Computed values

Q: What does PBEsol ΔSCF on HSE06 geometries give for a Zr atom (bonded to 6 O at 2.01 to 2.29 Å; 2.2 Å from the defect's centre; 3.7 Å into the orthorhombic Hf0.5Zr0.5O2 from the interface) at an O vacancy (charge +1; spin moment 1 μB; 3.0 Å into the orthorhombic Hf0.5Zr0.5O2 from the interface) in a stack of orthorhombic-phase (100) Hf0.5Zr0.5O2 on top of a-SiO2 (remark: atoms' shifts narrowly missed their lab check; one small model of the interface; the alloy is an ordered stand-in; the mean of any spin-split line; includes a move of the unpaired electrons, which photoemission may not show)?
A: The core-level Zr 3d binding-energy shift (relative to the mean line inside the orthorhombic Hf0.5Zr0.5O2 without the defect) is -0.64 eV.